Relaxed structures from a DFT study of the gas-phase ligand exchange AlH2(CH3) + BH3 → AlH3 + BH2CH3

They can include metastable forms and fragments. Learned potentials proposed many of the starting structures.

The reactants' complex (1 Al, 1 B, 1 C and 8 H atoms, singlet), relaxed in ωB97X-D3(BJ):
11
pbc="F F F"
Al -0.703 -0.367 0.041
C 0.313 -0.593 1.674
H 0.494 -1.661 1.885
H 1.29 -0.088 1.624
H -0.235 -0.187 2.542
H 0.299 -0.472 -1.401
H -2.139 -0.937 -0.277
B 0.226 0.8 -1.54
H -0.309 1.005 -2.592
H 1.319 1.247 -1.326
H -0.556 1.252 -0.63
